* TaMoS2Se2 (P3m1, #156), (0001) in-plane biaxial strain of -3%: PBE+D3(BJ) lattice strain Δd/d0 of the (0001) planes 0.993 %
* ZrCuPb (P6_3/mmc, #194), (0001) in-plane biaxial strain of +2.4%: PBE lattice strain Δd/d0 of the (0001) planes -2.103 %
* Sn2Si4C5Ge (P3m1, #156), (0001) in-plane biaxial strain of -1%: rev-vdW-DF2 lattice strain Δd/d0 of the (0001) planes 0.169 %
* GaAl4PAs4 (R3m, #160), (0001) in-plane biaxial strain of +1%: PBE lattice strain Δd/d0 of the (0001) planes -0.468 %
* LaLuO3 (P3m1), +2% biaxial strain in the (0001) plane: PBEsol lattice strain Δd/d0 of the (0001) planes -2.422 %
* Ge3BiGaTe6 (R3m, #160), (0001) in-plane biaxial strain of +2.4%: rev-vdW-DF2 lattice strain Δd/d0 of the (0001) planes -2.949 %
* Zr2CN (R-3m, #166), (0001) in-plane biaxial strain of -0.5%: PBEsol lattice strain Δd/d0 of the (0001) planes 0.318 %
* In6AlSb7 (R3, #146), (0001) in-plane biaxial strain of -1.2%: PBE lattice strain Δd/d0 of the (0001) planes 0.707 %